[RPBE//r2SCAN+rVV10] 2×1 reconstruction of the clean Si(001) surface, reaction PH2C(CH3)3(g) → PHC(CH3)3* + H* (dissociative adsorption) at the two atoms of one dimer (bare Si and bare Si), 2.36 nm² cell (remark: not checked against measurements): adsorption energy of the reactant before it reacts (negative values mean binding) = -0.74 eV, reaction energy ΔE, separated reactants → product = -1.36 eV
[HSE06-D3(BJ)//r2SCAN+rVV10] α-cristobalite SiO2(101) surface with a single-silanol density of 4.9 nm⁻², reaction O-H* + SiMe(OMe)3 → O-SiMe(OMe)2* + MeOH (first ligand exchange), 1.63 nm² cell (remark: not checked against measurements): adsorption energy of the reactant before it reacts (negative values mean binding) = -1.11 eV, energy change on going from the separated reactants to the separated products = -0.82 eV, reaction energy at the most stable site found, from separated reactants to separated products = -0.93 eV, E(adsorbed products) − E(separated reactants), before desorption = -1.16 eV, energy of desorption of the gaseous product = 0.34 eV